crystal	symmetry	system	functional	remark	result	experiment
MgIr₂O₆	P4₂/mnm	(001) surface plane, thickness t = 18.5 Å	vdW-DF3-opt1	doubtful: it includes the strain energy of another functional's geometry	surface energy 2.65 J/m2	-
MgCdZnS3	P63mc	-	HSE06	-	volume 22.7 Å³/atom	-
Hf₆CN₂	P3̄1m	-	PBEsol	-	volume 15.4 Å³/atom	-
Hf₂Ni₂Zn₃	C2/m	(001) surface plane, thickness t = 11.6 Å	r2SCAN	-	work function 4.15 eV	-
ordered Sn₀.₃₇₅Ge₀.₆₂₅Te	Cm	-	rev-vdW-DF2	-	density 6.110 g/cm³; mean distance to the nearest neighbour 2.824 Å; lattice constant a 9.209 Å; lattice constant b 8.604 Å; lattice constant c 11.94 Å; β of the conventional cell 90.46 °	-
Ag4Hg2Sn2SeS3Te4	Cm	-	r2SCAN	doubtful: it includes the strain energy of another functional's geometry	energy of formation -0.21 eV/atom	-
Zr₂Ni₂Ag	P4/mbm	(101) surface plane, thickness t = 8.9 Å	PBEsol	-	work function 3.62 eV	-
ordered Mg₀.₂Hg₀.₄Zn₀.₄Te	R3m	-	PBEsol	without LO-TO splitting	top optical phonon 271 cm-1	-
CdMg2Zn2O5	C2	-	SCAN	-	median energy of the optical transitions 8.254 eV	-
NaHgPO₄	Cmcm	Si_P, 1 out of 4	LDA	doubtful: it includes the strain energy of another functional's geometry	substitution energy 1.59 eV	-
HCrO2	Pc	Ni substituting for Cr, 1 in 12	RS-DDH	doubtful: the moment doesn't fit the electron count, so bands are partly filled on this k-mesh	calculated widest gap near the Fermi level 3.122 eV; calculated gap between filled and empty levels 0.000 eV; net spin moment of the cell 1 μB; largest spin moment on one atom 2.846 μB	HCrO2 (phase not stated): optical gap = 3.0 eV (n-type inner layer of passive film on Cr, pH 8.5 buffer, photocurrent spectroscopy)
Ga3AlP3As	Pmm2	neutral Ga vacancy (site 2 of 3), 32-atom cell, from the pure elements	PBEsol	doubtful	defect formation energy 4.33 eV	-
ordered Cd₀.₂Zn₀.₈S₀.₆Se₀.₄	I4̄m2	-	PBEsol	-	elastic constant C13 58.74 GPa; elastic constant C33 94.54 GPa; elastic constant C44 36.67 GPa; Poisson's ratio (Hill average) 0.326; longitudinal speed of sound in a polycrystal 4.685 km/s; transverse speed of sound in a polycrystal 2.383 km/s	-
Nb₂Sn	I4/mmm	Vac_Sn⁰, supercell of 27 atoms, under niobium-rich conditions	PET-OMAD-S (machine-learned potential)	-	defect formation energy 2.94 eV	-
A15 Nb₃Pt	Pm3̄n	-	LDA	-	density of states within about 0.4 eV of the Fermi level 1.121 states/eV per atom	-
CaPdAuGa₂	-	(100)-cut slab, thickness ≈ 8 Å, indices referred to the ordered cell, Cu substituted for the outermost Au	PBEsol	-	density of states within about 0.2 eV of the Fermi level 0.639 states/eV per atom	-